Simulation summary

When ScSe2 (space group P-1) is calculated with r²SCAN, the a is 3.891 Å, the length of lattice vector b is 5.368 Å, the unit cell dimension c is 7.389 Å, the mass per unit volume is 4.591 g/cc, the average nearest-neighbor distance is 2.580 Å and the average nearest-neighbor distance for selenium atoms is 2.529 Å. When In2AlN3 (space group I-4m2) (+1.5% biaxial strain in the (001) plane, other dimensions held) is calculated with evGW0@PBEsol, the calculated energy gap is 1.08 eV. We ran r²SCAN on MgZrZnSn (space group Pmmm) and found that its formation energy per atom is -0.34 eV atom⁻¹. We ran PBEsol on LaZnGa (space group P4/nmm) and found that its bulk modulus B0 is 54 GPa. We ran r2SCAN+D3(BJ) on Hf2ZrSe5Te (space group Cm) and found that its formation energy per atom is -1.46 eV atom⁻¹. When In2Ga5P7 (space group I-4m2) is calculated with PBEsol, the directionally averaged hole effective mass (harmonic mean) is 0.194 mₑ, the polycrystalline shear modulus in the Voigt-Reuss-Hill approximation is 45.12 GPa, the Young's modulus E in the Hill approximation is 113.7 GPa, the c11 is 147.1 GPa and the c12 is 30.21 GPa. When ordered Mg0.5Cd0.5SiP2 (space group I-4) is calculated with PBEsol, the electron effective mass is 0.41 mₑ. We ran evGW0@r2SCAN on ScInGa2N4 (space group I-4) (on the lattice of YInGa2N4) and found that its calculated energy gap is 2.61 eV. When CaMgZn2Al (space group I-4m2) (+1.5% equibiaxial strain in (001)) is calculated with PBEsol, the DOS near EF (about ±0.2 eV) is 0.488 states/eV per atom and the average in-plane stress (tensile positive) is 1.106 GPa. We ran r²SCAN on Mg2PbSiAs4 (space group I-4) and found that its formation energy per atom is -0.35 eV atom⁻¹. When RbCaH2F (space group P4/mmm) (uniaxial ε_[100] = +1.6%, ε⊥ = 0) is calculated with LDA, the ΔE vs. the undeformed cell is 0.991 meV per atom and the uniaxial normal stress (compression negative) is 1.189 GPa. We ran HSE06 on TaMoIr2 (space group I-4m2) (remark: without LO-TO splitting) and found that its ω_max(Γ) is 204 cm-1.